DFT results

When Mg<sub>2</sub>ZnO<sub>3</sub> in I4/mmm ((001)-plane biaxial strain: +0.75%) is calculated with GGA-PBE, the cell volume per atom is 9.9 Å³/atom.